* amorphous Ga-Zn mixed oxide with a molar Ga-to-Zn ratio of 1:2, Ga atom (neighbours O at 1.80, 1.87, 1.89 and 1.89 Å; nearest metal Zn at 2.96 Å; 3.85 Å from the defect) at interstitial H (charge +1; as a hydroxyl; nearest metals Zn at 2.4 Å, Zn at 2.5 Å, Ga at 2.6 Å, Zn at 2.7 Å and Ga at 3.4 Å): LAK ΔSCF on r2SCAN geometries (remark: not checked against measurements; a learned potential made the glass; includes a lasting rearrangement of the glass; without the cell's charged background, about 0.2 eV higher per unit of positive charge) core-level Ga 2p binding-energy shift (relative to its element's mean in the defect-free film) -0.04 eV
* GaF3(01-12), fivefold site, reaction Ga(OiPr)* + F* + iPrOH(g) → Ga(OiPr)2* + HF(g) at a top Ga atom (originally bonded to 5 F), 2.01 nm² surface cell: HSE06-D3(BJ)//r2SCAN+rVV10 (remark: not checked against measurements; a state may be metastable) reaction energy of the ligand's uptake 0.53 eV
* pyridine adsorbed on AlN(10-10), with one OH on each top Al and one H on each top N, undissociated, 1.08 molecules/nm²: RPBE-D3//r2SCAN+rVV10 (remark: not checked against measurements; the surface is metastable, as it has a lower form) adsorption energy (negative if bound) -0.56 eV
* B4 ZnO, Pd_{Zn}, charge +2, spin 1, about C3v symmetry, nucleus: O with 3 Zn at 2.00 to 2.01 Å and 1 Pd at 2.01 Å, 2.01 Å from the atom with the most spin: r2SCAN on HSE06 geometries (remark: in a test radical the isotropic part was over 25% off the all-electron value) isotropic ¹⁷O hyperfine coupling a -0.04 MHz, axial ¹⁷O hyperfine coupling b (A∥ = a + 2b) 1.57 MHz
* Pd(111) surface carrying 15.3 adsorbed oxygen atoms per nm², with no termination before adsorption, reaction H2O(g) → O(surface) + H2(g), 0.79 nm² surface cell: RPBE//r2SCAN+rVV10 (remark: r2SCAN+rVV10 missed its lab check; a rebuilt layer, which a real surface needn't reach; its electronic state is in doubt; r2SCAN+rVV10's magnetism here may be an artefact) mean reaction energy (from zero up to this coverage) 2.05 eV
* gas-phase reaction Hf(CH3)2Cp2 + Si(OH)3(Si(OH)3) → Hf(Si(OH)3)(CH3)2Cp + Si(OH)3(cyclo[CHCHCHCHCH]), second reactant: a molecular model of an oxygen vacancy, which is an Si-Si bond; surface modeled: silica: ωB97X-D3(BJ) Hf-C distance (reacting bond in the first reactant) 2.50 Å, Hf-C Mayer bond order (reacting bond in the first reactant) 1.67, Hirshfeld charge on the Hf in the first reactant 0.53 e, Si-Si distance (reacting bond in the second reactant) 2.32 Å, Si-Si Mayer bond order (reacting bond in the second reactant) 0.88, Hirshfeld charge on the Si at the reaction site in the second reactant 0.42 e
* an O vacancy in amorphous In-Nb oxide (In:Nb = 5:1), mean over sites, Fermi level at the conduction band minimum, against ½O2: HISS (remark: a learned potential made the glass; not checked against measurements; single trapped electrons weren't searched, and may be lower in hybrids; some of its traps are shallow in r2SCAN, and may ionise in a larger cell; at some sites another trap is over 1 eV lower) formation energy (charge 0) 4.04 eV
* hydroxylated monoclinic HfO2 (-111) facet with 2.3 terminal OH and 2.3 μ-OH groups per nm², C atom (bonded to H, N and 2 C; one of 2 alike) of intact adsorbed SiH3(NiPr2), surface concentration Γ = 0.76 nm⁻²: r2SCAN ΔSCF on r2SCAN+rVV10 geometries (remark: not checked against measurements) initial-state part of the C 1s shift (relative to C bonded to H, N and 2 C in gaseous SiH3(NiPr2)) 0.17 eV
* Ir in Fm-3m, No. 225, pair of Mn atoms, each substituting for Ir,, periodic simulation cell of 108 sites: r2SCAN (remark: this method missed its lab check on indium's pairs in Cu and Ag) binding energy (of the most stable configuration found, positive if they attract) -0.017 eV
* 4H-SiC in P63mc, No. 186, Li_{C}, polytype 4H, site C(k), defect charge +1, Li off-site after relaxation, similar to interstitial + adjacent vacancy, free-carrier scattering excluded, 1E20 defects/cm3: PBEsol (partly with r2SCAN force constants) + T-matrix and Boltzmann transport (remark: the same calculation in r2SCAN missed its lab check on dopants that give free carriers; from a small supercell, whose images affect the defect strongly; sensitive to a small gap between the defect's levels) mean phonon-defect scattering rate from the mass change alone (2 THz) 0.0026 ns⁻¹, mean phonon-defect scattering rate from the mass change alone (3 THz) 0.013 ns⁻¹, mean phonon-defect scattering rate from the mass change alone (4 THz) 0.042 ns⁻¹, mean phonon-defect scattering rate from the mass change alone (6 THz) 0.23 ns⁻¹, mean phonon-defect scattering rate from the mass change alone (8 THz) 0.92 ns⁻¹, mean phonon-defect scattering rate from the mass change alone (12 THz) 1.3 ns⁻¹
* monoclinic ZrO2 in P21/c, No. 14, Cl_{O}-C_{O}, charge -2, spin 1/2, on the O site with 4 Zr at a mean 2.21 Å and the O site with 3 Zr at a mean 2.09 Å, about C1 symmetry, nucleus: Zr with 7 O at 2.06 to 2.29 Å, 5.55 Å from the atom with the most spin: HSE06 (remark: hardly checked against measurements for such a metal; the orbital term is left out, and may be large; the isotropic part lacks core polarization) axial ⁹¹Zr hyperfine coupling b (A∥ = a + 2b) 0.33 MHz
* gaseous SnCl3(NH2), name: amidotrichlorotin: binary-encounter-Bethe (BEB) theory on G0W0 levels//ωB97X-D3(BJ) (remark: not checked against measurements) total electron-impact ionization cross section at 12 eV 0.0936 Å², total electron-impact ionization cross section at 15 eV 2.08 Å², total electron-impact ionization cross section at 20 eV 6.05 Å², total electron-impact ionization cross section at 30 eV 11.3 Å², total electron-impact ionization cross section at 50 eV 15.4 Å², total electron-impact ionization cross section at 70 eV 16.1 Å²